HSE06 + spin-orbit coupling run on InScS3 (P21/m, #11), conduction electrons finished: Seebeck coefficient at 300 K (doping 1e+18 per cm³) = -576 μV/K, Seebeck coefficient at 300 K (doping 1e+19 per cm³) = -380 μV/K, Seebeck coefficient at 300 K (doping 1e+20 per cm³) = -199 μV/K, Seebeck coefficient at 300 K (doping 1e+21 per cm³) = -68 μV/K
r2SCAN + spin-orbit coupling run on Cu2ZrTe2Se (C2/m), holes (remark: The undoped crystal's own electrons and holes change the coefficient by 10 μV/K or more up to 10¹⁸ per cm³ at 300 K, up to 10¹⁹ at 600 K and up to 10²⁰ at 900 K, and the second set's often at heavier doping and lower temperature too. Those values hang on the gap, and on giving electrons and holes the same relaxation time. r2SCAN usually makes a gap too narrow. HSE06 gives these bands a gap of 0.60 eV) finished: Seebeck coefficient at 300 K (doping 1e+18 per cm³) = 388 μV/K, Seebeck coefficient at 300 K (doping 1e+19 per cm³) = 216 μV/K, Seebeck coefficient at 300 K (doping 1e+20 per cm³) = 73 μV/K, Seebeck coefficient at 300 K (doping 1e+21 per cm³) = 34 μV/K
r2SCAN + spin-orbit coupling run on MgCa2O3 (P-3m1, #164), valence-band holes finished: Seebeck coefficient at 300 K (doping 1e+18 per cm³) = 555 μV/K, Seebeck coefficient at 300 K (doping 1e+19 per cm³) = 360 μV/K, Seebeck coefficient at 300 K (doping 1e+20 per cm³) = 191 μV/K, Seebeck coefficient at 300 K (doping 1e+21 per cm³) = 98 μV/K
HSE06 + spin-orbit coupling run on Bi2WO6 (P42/mnm), electrons finished: Seebeck coefficient at 300 K (doping 1e+18 per cm³) = -482 μV/K, Seebeck coefficient at 300 K (doping 1e+19 per cm³) = -286 μV/K, Seebeck coefficient at 300 K (doping 1e+20 per cm³) = -116 μV/K, Seebeck coefficient at 300 K (doping 1e+21 per cm³) = -34 μV/K